First-principles data

Si2N2O, recoiling N atom, sinoite structure, axes c < b < a, bonded to 3 Si, 200-atom cell at 0 K, kicked about 3° off [001], 63° from pointing at a bonded neighbour, on a line that passes 0.2 Å from the N atom 4.8 Å ahead, one trajectory after a recoil of 61.6 eV / r2SCAN molecular dynamics / PKA displacement magnitude Δr(t = 2.32 fs): 0.67 Å / PKA displacement magnitude Δr(t = 3.5 fs): 0.99 Å / PKA displacement magnitude Δr(t = 5.12 fs): 1.43 Å / PKA displacement magnitude Δr(t = 7.69 fs): 2.06 Å / PKA displacement magnitude Δr(t = 11.58 fs): 2.33 Å / PKA displacement magnitude Δr(t = 17.21 fs): 2.16 Å
Co/Si-terminated (110) face of CoSi2 with one zirconium atom substituted at a top-layer cobalt site, relaxed Zr position: off-site / rev-vdW-DF2 (remark: this method missed its lab check on pure metals) / formation energy of substitutional Zr on the Co site, referenced to solid Zr and ferromagnetic solid Co: 0.10 eV / seg. energy (ref. like site at depth 3.8 Å, negative favors this site): -2.05 eV
N on O's site in amorphous In-Zn oxide (In:Zn = 1:2), at an O site originally bonded to Zn at 2.00 Å, In at 2.08 Å, Zn at 2.09 Å, In at 2.09 Å / HSE06 (relaxed in HSE06) (remark: a learned potential made the glass; not checked against measurements, and a related check on crystals missed; one site in one model; may include the glass's own relaxation; includes a lasting rearrangement of the glass) / donor ionization energy (+1/0): -0.31 eV / (+1/0) thermodynamic transition level above the valence band edge: 2.45 eV
GeS2 (amorphous), reaction S-S + H2 → S-H + H-S of one molecule with one S-S bond, at one 2.05 Å bond picked for a low transition state and as typical, with the attacked S bonded to 1 S and 1 Ge, and the leaving S to 1 S and 1 Ge at an angle of 100° to the bond / r2SCAN+rVV10 (remark: a learned potential made the glass) / calculated E_g(Γ) before the molecule arrives: 1.96 eV / calculated HOMO–LUMO gap of the reactant-complex cell at Γ: 1.90 eV / calculated electronic gap of the cell at k = 0 in the transition state (TS): 1.74 eV / calculated E_g(Γ) of the product cell: 2.01 eV
enolic hexafluoroacetylacetone on pristine GaN(10-10), coverage 1.01 per nm², reacted: split into C5HO2F6 (on Ga and N) and H (on N), 1 O-H bond opened / r2SCAN+rVV10 (remark: not checked against measurements; other products may be lower) / reactive adsorption energy from the gas (negative if exothermic): -4.22 eV
α-Ga2O3 in R-3c, interstitial Zn, charge +2, no free-carrier scattering, averaged over directions / PBEsol (partly with r2SCAN force constants) + T-matrix and Boltzmann transport (remark: the same calculation in r2SCAN missed its lab check on dopants that give free carriers; the defect's scattering is probably a little low) / lattice thermal conductivity κ_L (300 K, 1e17 defects/cm³): 15.2 W/(m K) / 300 K lattice thermal conductivity at a defect density of 1E18 cm-3: 15.2 W/(m K) / lattice thermal conductivity κ_l (300 K, 1e19 defects/cm³): 14.8 W/(m K) / lattice thermal conductivity at 300 K for a defect concentration of 1 × 10²⁰ cm⁻³: 12.2 W/(m K) / phononic thermal conductivity at 300 K with 1 × 10²¹ defects per cubic centimetre: 6.74 W/(m K)
the reaction AlH(CH3)2I* + Cu* → Al(CH3)2I* + CuH* on Al/Cu-terminated η2-CuAl(001) (axes b < c < a) / rev-vdW-DF2 (remark: the saddle is only one stage's, and another may be higher; the barrier may be too low, as DFT didn't follow the whole path; DFT didn't follow the whole path) / length of the breaking Al-H bond in the transition state: 2.16 Å / length of the forming H-Cu bond in the transition state: 1.69 Å / abs(ν_imag) at the TS, rigid slab: 74 cm⁻¹ / Bader charge on the adsorbate in the transition state (net): -0.96 e / ZPVE correction to the forward barrier height: -0.01 eV
CH3 adsorbed on Al/Ru-terminated RuAl(110) / optB88-vdW//rev-vdW-DF2 (remark: the same calculation in rev-vdW-DF2 missed its lab check) / binding energy to the surface (negative if bound): -2.08 eV / energy of formation from CH4(g) and H2(g): 0.33 eV
SiO2(101) (α-cristobalite, single SiOH: 4.9 nm⁻²), surface O atom (bonded to Si, and to Ni of the adsorbate; level with the adsorbate-free surface's top heavy atom) beside the adsorbed product of the step O-H* + NiCp2 → O-Ni(C5H5)* + CpH, coverage 0.61 × 10¹⁴ cm⁻² / HSE06 ΔSCF on r2SCAN+rVV10 geometries (remark: its lab check passed, but had no case like this; the product may have lower forms) / O 1s binding energy (referenced to the vacuum level of the adsorbate-free surface, calibrated to one measured line): 536.70 eV / O 1s core-level shift with respect to the substrate line: -1.25 eV
ordered Mg0.5Zn0.5O in Pmc21, orthorhombic, Zr on the Zn site, ordered compound, μ_i set to the pure elements / HSE06 (remark: a hybrid suits this metal reservoir poorly; not checked against measurements) / midgap formation energy: -4.88 eV / q minimizing the formation energy E_f(q) at E_F = E_g/2 above the VBM: 2 e / formation energy (charge +2, Fermi level at VBM): -8.75 eV
AlCl adsorbed on Al/Rh-terminated RhAl(110) precovered with 4.9 AlCl per nm², 1.01 nm² cell / optB88-vdW//rev-vdW-DF2 (remark: the same calculation in rev-vdW-DF2 missed its lab check on clean surfaces) / binding energy to the surface (negative if bound): -2.77 eV / ΔΔE_ads vs. clean surface (positive = weaker binding): 0.19 eV
cubic In2O3, Ga on the In site adjacent to Mg on the In site, charge 0, spin 1/2, on the In site with 6 O at a mean 2.18 Å and the In site with 6 O at a mean 2.19 Å, about C1 symmetry, nucleus: Ga with 6 O at 2.00 to 2.15 Å, part of the defect, 2.15 Å from the atom with the most spin / DD-PBE0 on HSE06 geometries (remark: a lower, rearranged state exists; the isotropic part lacks core polarization) / isotropic hf interaction constant a of ⁶⁹Ga: -44.9 MHz / axial hyperfine coupling constant b of ⁶⁹Ga (with A∥ = a + 2b): -0.62 MHz
clean TiO2(110) surface of rutile, reaction MeOH → OMe* + H* (dissociative adsorption), surface supercell of 1.15 nm² / rev-vdW-DF2//r2SCAN+rVV10 (remark: r2SCAN+rVV10 missed its lab check on barriers; sensitive to the slab's thickness) / activation barrier from the adsorbed state: 0.17 eV / saddle-point energy relative to the separated reactants: -1.04 eV / barrier for the reverse reaction: 0.31 eV
aqueous cleavage of the Si-O bond of Si(OH)3-OAl(OH)3⁻ (a cluster model of a silicate of Al) by HF with H3O⁺, associative reaction path, 1 M etchant as a preformed complex, 3 added explicit waters / ωB97M-V/SMD//B3LYP-D4 (remark: this method missed its lab check; the metal has fewer neighbors than in many solids, so may react far more easily than its film; the metal may hold too few waters; forms with a further bridge, which can be much lower, were left out) / contribution of the gas-phase electronic energy to Δ‡G at T = 25 °C: 85.6 kJ mol⁻¹ / zero-point component ΔE_ZPE of the Gibbs activation energy at 25 °C: -14.6 kJ mol⁻¹ / thermal correction to ΔH‡ at 25 °C (ZPE not included): 0.7 kJ mol⁻¹ / activation entropy term −TΔS‡ at 25 °C: -4.4 kJ mol⁻¹
hafnium carbide HfC in Fm-3m, cubic, interstitial Nb (Nb_i) diffusion / PBEsol on r2SCAN geometries (remark: not checked against measurements) / migration energy for three-dimensional diffusion: 1.29 eV / formation energy of the highest transition state for Nb migration, referenced to bulk Nb: 11.25 eV
single Mo adatom on the Si-terminated C11b MoSi2(112) surface, lowest-energy surface reconstruction found within the (1×1) cell / RPBE + transition-state theory with r2SCAN vibrations (remark: the same calculation in r2SCAN missed its lab check on pure metals' adatoms; a lower path may exist; may depend on the cell's size; uses lower magnetic states in which it wasn't relaxed; this form of the face wouldn't be stable in equilibrium) / log₁₀(D_⊥ / cm² s⁻¹) of the defect at 300 °C, perpendicular to [11-1]: -14.1